Simulation summary

At the DFT-HSE06 level, In on Ga's site next to a vacancy of Ga in wurtzite GaN in P63mc (charge 0, spin 3/2, about Cs symmetry, nucleus: Ga with 4 N at 1.92 to 1.94 Å, 1.94 Å from the atom with the most spin, mean of 2 alike) (remark: the isotropic part lacks core polarization) shows a principal ⁶⁹Ga hyperfine value (smallest in size) of -32.9 MHz, a principal ⁶⁹Ga hyperfine value (middle in size) of -33.1 MHz and a principal ⁶⁹Ga hyperfine value (largest in size) of -33.9 MHz.

According to r2SCAN ΔSCF on r2SCAN+rVV10 geometries, a C atom (in C11H10Co2O5; bonded to 3 H and C; one of 3 alike) of the adsorbed product of the step CCTBA → CO* + C11H10Co2O5* (CCTBA dissociates at its Co-C bond) on bare α-Al2O3(0001) (coverage 0.73 per nm²) (remark: its lab check passed, but had no case like this; the product may have lower forms) has a core-level C 1s binding energy (from the vacuum level of the adsorbate-free surface, calibrated to one measured line) of 289.76 eV.

At the r2SCAN+rVV10 level, CO2 adsorbed on bare In0.5Ga0.5As(110) (coverage 0.69 per nm², intact) (remark: the alloy is an ordered stand-in) shows a net Bader charge on the adsorbate of -0.05 e and a vacuum level shift on adsorption of -0.11 eV.

According to PBEsol on HSE06 geometries, Be on the Ga site adjacent to H in an interstitial position in β-Ga₂O₃ in C2/m (charge +1, spin 1/2, on the Ga site with 4 O at a mean 1.84 Å, about C1 symmetry, nucleus: Ga with 6 O at 1.91 to 2.11 Å, 2.11 Å from the atom with the most spin) (remark: the isotropic part lacks core polarization) has an isotropic ⁶⁹Ga hyperfine coupling a of -34.9 MHz and an axial ⁶⁹Ga hyperfine coupling b (A∥ = a + 2b) of -0.49 MHz.

According to TASK, oxygen vacancy with incorporated nitrogen near the interface between amorphous Al₂O₃ and the amorphous InGaZn₄O₇ beneath it (1.9 angstroms inside the Al₂O₃ (amorphous) from interface 1) (remark: one site in one model; a metastable level in HSE06; the defect moves or rebonds away from this site; includes a wider rearrangement of the stack; its depth differs with its charge; the same calculation in HSE06 missed its lab check) has a transition level above valence band of amorphous InGaZn4O7 (+3/+2) of 1.02 eV.

At the PBEsol on HSE06 geometries level, N on the O site adjacent to N on the O site in ordered Hf₀.₅Zr₀.₅O₂ in Pc (polar orthorhombic phase, Hf and Zr in alternate (001) planes, charge -1, spin 1/2, on the O site with 2 Hf and 1 Zr at a mean 2.11 Å and the O site with 2 Hf and 2 Zr at a mean 2.19 Å, about C1 symmetry, nucleus: N with 2 Hf at 2.10 to 2.17 Å and 1 Zr at 2.21 Å, part of the defect and with the most spin) (remark: this charge is never the stable one) shows an isotropic ¹⁴N hyperfine coupling a of 14.7 MHz, an axial ¹⁴N hyperfine coupling b (A∥ = a + 2b) of 31.3 MHz, a quadrupole coupling eQVzz/h of ¹⁴N of 5.28 MHz and a net spin on the atom (in its Voronoi cell) of 0.710 electrons.

According to optB88-vdW//rev-vdW-DF2, the Cp loss from adsorbed molybdenocene dihydride, MoH2Cp2* → MoH2(Cp)* + (Cp)*, on O-precovered Mo(110) (6.8 O per nm²) (periodic surface cell of 1.75 square nanometres) (remark: the same calculation in rev-vdW-DF2 missed its lab check on clean surfaces' barriers; an adsorbate's ring lies on the surface, and has nearly left its metal) has an activation barrier from the adsorbed reactant of 0.26 eV.

At the rev-vdW-DF2 level, RhCl₃ adsorbed on Rh(111) with an B precoverage of 23.8 nm⁻² (periodic surface cell of 1.01 square nanometres) (remark: this method missed its lab check on clean surfaces; the surface itself rearranges; the layer rearranges into a lower form than its reference; an adsorbed state may be short-lived; it may split as it lands; the layer has a lower arrangement that the search missed) shows an adsorption energy (negative if bound) of -5.68 eV.

According to PW6B95-D3(BJ)//ωB97X-D3(BJ), the gas-phase ligand-exchange reaction RhF₆ + SiCl₄ → RhClF₅ + SiCl₃F (remark: not checked against measurements) has a transition-state enthalpy at 298 K (relative to the separated reactants, quartet path, step 2 of 2) of -60.1 kJ/mol.

According to DFT-HSE06, Al on the Si site adjacent to Zr on the Si site in low quartz (SiO₂) (spin magnetic moments of 2 and 1 μB in charge states +1 and 0, respectively, metastable in charge state +1) (remark: the same atoms are lower as another defect; such energies were too low in their lab check) has a vertical emission energy if radiative (electron capture at charge +1) of 6.42 eV and a vertical photoionization energy (hole release from charge +1) of 1.40 eV.

At the DFT-r2SCAN level, an O atom (bonded to 1 In and 2 Ga; 2.54 Å from the defect) at an O vacancy (charge 0; the missing O was bonded to 3 In and 1 Ga; nearest metals In at 1.7 Å, In at 2.0 Å, In at 2.4 Å, Ga at 2.4 Å and Ga at 3.4 Å) in amorphous oxide of In and Ga in the atomic ratio 1:1 (remark: such values missed their lab check; a learned potential made the glass) shows a quadrupole coupling C_Q of ¹⁷O of 6.32 MHz and a field-gradient asymmetry η of 0.51.

At the DFT-PBEsol level, K in an interstitial position in alpha-CaF₂ (in the lowest-lying minimum on its diffusion path) (remark: not checked against measurements) shows a relaxation volume (charge +1, Fermi level at the valence band top) of 20.7 Å³ and a relaxation volume (charge +1, Fermi level at the conduction band bottom) of 31.5 Å³.

According to ωB97M-V//ωB97X-D3(BJ), the reactant complex of the gas-phase protolysis Pt(CH3)Cp(OH)2 + H2O → PtCp(OH)3 + CH4 (multiplicity = 1) (remark: not checked against measurements) has an enthalpy at 298 K relative to the separated reactants of -47.4 kJ/mol.

According to RPBE//rev-vdW-DF2, the reaction Ru(CH2CHCH2)2(cod)* → Ru(CH2CHCH2)(CH2CHCH)(cod)* + H* on Ru(0001) precovered with 1.9 CH2CHCH2 per nm² (1.59 nm² cell, cod: 1,5-cyclooctadiene) has an energy of the transition state less that on the clean surface, both relative to the gas of 0.43 eV.

According to rev-vdW-DF2, a single Cu_Al defect 2.9 Å beneath the Al-terminated NiAl(100) surface (remark: this method missed its lab check on pure metals) has a segregation energy (from the like site 5.7 Å deep, negative if this site is favored) of -0.21 eV.

According to harmonic transition-state theory on RPBE//rev-vdW-DF2, the splitting of adsorbed SiCl₄ into adsorbed SiCl₃ and one chlorine adatom on Si-terminated Mo₃Si(110) with silicon predeposited at an areal density of 8.9 atoms/nm² (periodic surface cell of 1.35 square nanometres) (remark: may be too fast, as any rise to the separated fragments isn't counted) has a log10 of the reaction probability per collision from the gas (300 °C) of -18.5.

At the DFT-PBEsol level, wurtzite AlN with In on 16.7% of the cation sites and La on 16.7% of the cation sites (stress-free, one quasi-random Al32In8La8N48 cell) (remark: the same calculation in r2SCAN+rVV10 missed its lab check) shows an electromechanical coupling kt² of 4.6 %.

At the r2SCAN+rVV10 level, a C atom (bonded to 3 H and Al) of intact adsorbed AlMe2Cl on adsorbate-free cubic-phase TaN(100) with structural distortion (θ = 0.65 nm⁻²) (remark: the thin slab distorts; the surface is metastable, as it has a lower form) shows a shortest bond length C-H of 1.09 Å, a longest bond length C-H of 1.10 Å, a bond length C-Al of 1.94 Å and a height above the adsorbate-free surface's top heavy atom of 3.5 Å.

According to r2SCAN+rVV10, one Xe atom in a-GeSe₂ (guest stationary in the most stable position of one cell, its centre 1.84 Å from the nearest atom of the empty glass, nearest guest–host pair Xe–Se at 3.60 Å) (remark: a learned potential made the glass; counted from a lower form of the glass) has a Bader charge of Xe of 0.01 e, a largest displacement of an atom of the glass of 2.22 Å and a strain energy of the glass of 0.09 eV.

According to DFT-HSE06, F-for-S substitution in suspended single-layer SnS with puckered (phosphorene-like) structure (remark: a lower bound, as the guest's own compounds aren't counted; not checked against measurements) has a formation energy when neutral (Sn-rich, with F from F2 gas) of -2.03 eV and a formation energy when neutral (S-rich, with F from F2 gas) of -1.22 eV.

According to ωB97X-D3(BJ), the gas-phase insertion SiH(N(CH3)2)3 + SiCl2 → CH3N(CH3)Si(N(CH3)2)(SiHCl2)N(CH3)CH3 has a reaction entropy at 298 K and 1 bar of -173.0 J/(mol K) and a zero-point contribution to the reaction enthalpy of 6.3 kJ/mol.

At the rev-vdW-DF2 level, AlHI* → AlH* + I*, Al/Cu-terminated θ-CuAl₂(101) (remark: this method missed its lab check) shows an activation barrier from the adsorbed reactant of 0.18 eV.

According to DFT-r2SCAN, a Si-site vacancy adjacent to H in an interstitial position in β-Si₃N₄ (spin magnetic moments of 0 and 1 μB in charge states -1 and -2, respectively, metastable in charge state -1) (remark: a lower electronic state was found; one charge is never the lowest (negative U); this method missed its lab check) has a transition level above valence band (-1/-2) of 0.63 eV and a transition level below conduction band (-1/-2) of 4.36 eV.

According to DFT-HSE06, fluorine incorporated in place of oxygen in an amorphous oxide of In, Ga and Zn in the atomic ratio 1:4:1 (O site originally coordinated by two Ga (1.81, 1.91 Å) and one In (2.12 Å), Fermi level at the CBM, referenced to ½F₂ and ½O₂) (remark: a learned potential made the glass; not checked against measurements; one site in one model) has a formation energy (charge +1) of -1.01 eV.

According to r2SCAN+rVV10, O2 adsorbed on bare WC(0001), ending in W (coverage 1.14 per nm², intact) (remark: this method missed its lab check; at best metastable, as a reacted form is lower in r2SCAN+rVV10) has an adsorption energy (negative if bound) of -0.88 eV.

At the DFT-r2SCAN level, an O atom (bonded to 1 In and 2 Ga; 3.32 Å from the defect) at an O vacancy (charge +2; the missing O was bonded to 3 Ga; nearest metals Ga at 2.1 Å, Ga at 2.4 Å, Ga at 2.5 Å, In at 3.2 Å and Ga at 3.3 Å) in amorphous oxide of In and Ga in the atomic ratio 1:2 (remark: not checked against measurements; a learned potential made the glass; without the cell's charged background, about 0.2 eV higher per unit of positive charge; with the core hole its sign may differ) shows an initial-state O 1s binding-energy shift (relative to its element's mean in the defect-free film) of 0.29 eV and an initial-state O 1s binding-energy shift (relative to the same atom without the defect) of -0.17 eV.

According to r2SCAN+rVV10, 4H-SiC(000-1), with one H on each top C atom, after replacing 3.1 H per nm² by Cl (0.98 nm² cell) (remark: on the hexagonally stacked one of this polytype's two terraces; this method missed its lab check on level shifts) has a highest occupied level of the slab's upper half (relative to vacuum) of -5.37 eV and a lowest unoccupied level of the slab's upper half (relative to vacuum) of -2.60 eV.

According to HISS, a silicon vacancy (V_Si) in the vicinity of the Si(111)-Si₃N₄ interface (Si side of interface 1, 7.0 Å in, site bound to 4 Si) (remark: one site in one model; a nearby site is lower; a lower state of another sort isn't counted; not converged with the cell's size; the same calculation in HSE06 missed its lab check) has an effective correlation energy U (charge -1) of 0.53 eV.

According to RPBE on r2SCAN geometries, Na solute in PtAl₂ in Fm3̄m (chemical potentials bounded by the elemental phases or spontaneous vacancy formation, competing compounds not considered) (remark: the same calculation in r2SCAN missed its lab check) has an equilibrium activation energy of diffusion by Al vacancies, from its most stable site (Pt-rich) of 1.33 eV and an equilibrium activation energy of diffusion by Al vacancies, from its most stable site (Al-rich) of 2.70 eV.

At the DFT-r2SCAN level, Rh on the Ge site in zinc-blende Ge₀.₅Si₀.₅ (ordered structure, neutral charge state with 1 unpaired electron) (remark: rough, as its electronic state depends on the k-points) shows a displacement of Rh from the lattice site of 0.09 Å.

At the TASK on r2SCAN geometries level, cubic SrTiO₃ (Pm-3m) containing 6.2×10²⁰ cm⁻³ substitutional H on O sites (1.23% site fraction) (periodic dopants in charge state q = 0, undoped lattice parameters from r2SCAN, w/o SOC) (remark: not checked against measurements) shows a calculated band gap of the undoped host of 2.708 eV.

At the PBEsol on HSE06 geometries level, vanadium in an interstitial position in diamond-cubic Ge (at the measured lattice, charge +1, spin 2, about Td symmetry, nucleus: Ge with 4 Ge at 2.45 Å, 4.71 Å from the atom with the most spin, mean of 12 alike) (remark: not a gapped ground state in this method; the isotropic part lacks core polarization) shows an isotropic ⁷³Ge hyperfine coupling a of -2.47 MHz and an axial ⁷³Ge hyperfine coupling b (A∥ = a + 2b) of 0.05 MHz.